cubic Sc3Tl [Pm-3m, No. 221]; WC+SOC; calculated band gap 0.0 eV